Calculated properties

Formula & Space group & Theory & Result \\
\hline
chalcopyrite InAuTe$_{2}$ & - & r2SCAN+rVV10 & density 7.18 g/cm3; energy relative to competing phases 40 meV atom⁻¹; cohesive energy of the solid 3.11 eV atom⁻¹ \\
MnFeCrO4 & Imma & DFT-r2SCAN & density 5.08 g/cm3; cohesive energy of the solid 5.32 eV atom⁻¹ \\